First-principles data

Nb2Mo2WAl (Cm); r²SCAN-L (remark: doubtful: it includes the strain energy of another functional's geometry); mixing enthalpy with respect to C2/m Mo4WAl and C2/m Nb4WAl -4.513 meV per atom
NbFeB4 (P6/mmm), neutral Nb vacancy, 24-atom cell, from the pure elements; HSE06 (remark: doubtful: it includes the strain energy of another functional's geometry); formation enthalpy 3.81 eV
Mg2Au2Ag (P4/mbm), In substituting for Ag, 1 in 8; r2SCAN; a-axis lattice constant 7.512 angstrom; c-axis lattice parameter 3.277 angstrom; mean dopant–neighbour distance over the 14 closest atoms 3.244 angstrom; volume change per atom 0.575 %
Hg2La(11-20) (No. 191), 7.5 Å thick; r2SCAN; mean NN distance 3.098 angstrom; slab thickness between the outermost nuclei 5.429 angstrom; shortest nearest-neighbor distance 2.952 angstrom